* Lu2Ni2Al (space group Immm), r²SCAN geometry, a < b < c setting: r²SCAN + SOC ballistic conductance per unit area across the (001) plane 0.513 ×10¹⁵ S/m², ballistic conductance per unit area across the (100) plane 0.663 ×10¹⁵ S/m², ballistic conductance per unit area across the (010) plane 0.344 ×10¹⁵ S/m², ballistic conductance per unit area across the (110) plane 0.585 ×10¹⁵ S/m², ballistic conductance per unit area across the (101) plane 0.675 ×10¹⁵ S/m², ballistic conductance per unit area across the (011) plane 0.406 ×10¹⁵ S/m²
* YAuGe (space group P63mc), r2SCAN lattice parameters and atomic positions: r²SCAN + SOC ballistic conductance per unit area across the (0001) plane 0.0347 ×10¹⁵ S/m², ballistic conductance per unit area across the (10-10) plane 0.0597 ×10¹⁵ S/m², ballistic conductance per unit area across the (11-20) plane 0.0599 ×10¹⁵ S/m², ballistic conductance per unit area across the (10-11) plane 0.0557 ×10¹⁵ S/m²